First-principles data

r²SCAN on HSE06 geometries gives the Li–Li complex (Li_Ga–Liᵢ) in hexagonal GaN (charge 0, spin 1/2, about Cs symmetry, nucleus: Ga with 4 N at 1.94 to 1.95 Å, 4.37 Å from the atom with the most spin, mean of 2 alike) (remark: the isotropic part lacks core polarization; in a test radical the isotropic part was over 25% off the all-electron value) a ⁶⁹Ga isotropic hyperfine coupling of -11.9 MHz and a dipolar hyperfine coupling T(⁶⁹Ga) (A∥ = A_iso + 2T) of 0.86 MHz. HSE gives Be on Ga's site next to In on Ga's site in beta-Ga2O3 [C2/m] (charge 0, spin 1/2, on the Ga site with 4 O at a mean 1.84 Å and the Ga site with 6 O at a mean 2.00 Å, about C1 symmetry, nucleus: Ga with 4 O at 1.83 to 1.87 Å, 3.15 Å from the atom with the most spin) (remark: the isotropic part lacks core polarization) a ⁶⁹Ga isotropic hyperfine coupling of -7.20 MHz and a dipolar hyperfine coupling T(⁶⁹Ga) (A∥ = A_iso + 2T) of 0.50 MHz.